DFT results

r2SCAN meta-GGA run on NiCu2Ag2 in Cm finished: Cu–neighbour distance averaged over the 12 closest atoms = 2.671 Å, Ag–neighbour distance averaged over the 12 closest atoms = 2.689 Å
GGA-PBEsol run on CuAgIn4Sn4 in Amm2, orthorhombic finished: Cu–neighbour distance averaged over the 12 closest atoms = 3.024 Å